Simulation summary

Within DFT (r2SCAN), SnPd₂Sc₂ [R3̄m] is found to have a density of states at the Fermi level of 0.19 per eV per atom.

Within DFT (r2SCAN), GaY₄Se₂S [P2/m] is found to have a density of states at the Fermi level of 0.39 per eV per atom.